Computed values

We ran HSE on Na2NiO2 (Immm) and found that its theoretical minimum vertical gap between the valence and conduction bands is 3.55 eV.

When Be2InF7 (P21, No. 4) is calculated with r²SCAN+rVV10, the theoretical minimum vertical gap between the valence and conduction bands is 6.86 eV.

We ran HSE on LiCdAlF6 (P-31c, No. 163) and found that its theoretical minimum vertical gap between the valence and conduction bands is 7.57 eV.

When CuAlSiSe4 (I-4) is calculated with HSE, the theoretical minimum vertical gap between the valence and conduction bands is 3.17 eV.

When LiScO2 (I41/amd, No. 141) is calculated with HSE, the theoretical minimum vertical gap between the valence and conduction bands is 5.74 eV.

When AlHO (P213, No. 198) is calculated with HSE, the theoretical minimum vertical gap between the valence and conduction bands is 6.84 eV.

We ran HSE on Y3BiO4Br4 (Pmm2, No. 25) and found that its theoretical minimum vertical gap between the valence and conduction bands is 4.90 eV.

We ran r²SCAN on Ca2SiO4 (P21/c, No. 14) and found that its theoretical minimum vertical gap between the valence and conduction bands is 5.31 eV.